{"compound": "sapphire (aluminum(III) oxide)", "system": "C interstitial (C_i), charge +4, no free-carrier scattering, 1e20 defects/cm³", "method": "r2SCAN + T-matrix and Boltzmann transport", "remark": "this method missed its lab check on dopants that give free carriers; the defect's scattering is probably a little low", "lattice thermal conductivity at 300 K (perpendicular to c) [W/(m K)]": 28.9, "lattice thermal conductivity at 300 K (along c) [W/(m K)]": 29.4}
{"compound": "4H-carborundum", "space_group": "P63mc", "system": "substitutional B impurity at the Si site (BSi), 4H polytype, hexagonal (h) Si site, charge -1, no free-carrier scattering, 1e20 defects/cm³, averaged over directions", "method": "r2SCAN + T-matrix and Boltzmann transport", "remark": "this method missed its lab check on dopants that give free carriers; the defect's scattering is probably a little low", "lattice thermal conductivity at 300 K (with only the defect's force-constant change) [W/(m K)]": 377}
{"compound": "ZnInGaO4", "space_group": "R3m", "system": "Fe on In's site, ordered model, neutral, 5 unpaired electrons, 1e20 defects/cm³, averaged over directions", "method": "r2SCAN + T-matrix and Boltzmann transport", "remark": "this method missed its lab check; leaves out scattering by the defect's spin or reorientation; the real, disordered material conducts heat much less well", "lattice thermal conductivity at 300 K (with only the defect's mass change) [W/(m K)]": 23.8, "lattice thermal conductivity at 300 K (with only the defect's force-constant change) [W/(m K)]": 23.9}
{"compound": "beta-trisilicon tetranitride", "space_group": "P63/m", "system": "substitutional P impurity at the N site (PN), 6h N site, charge +1, 1 unpaired electron, no free-carrier scattering, averaged over directions", "method": "r2SCAN + T-matrix and Boltzmann transport", "remark": "this method missed its lab check on dopants that give free carriers; the defect's scattering is probably a little low; leaves out scattering by the defect's spin or reorientation; this method makes the pure crystal's conductivity far too high", "lattice thermal conductivity at 300 K (1e17 defects/cm³) [W/(m K)]": 204, "lattice thermal conductivity at 300 K (1e18 defects/cm³) [W/(m K)]": 198, "lattice thermal conductivity at 300 K (1e19 defects/cm³) [W/(m K)]": 160, "lattice thermal conductivity at 300 K (1e20 defects/cm³) [W/(m K)]": 77.7}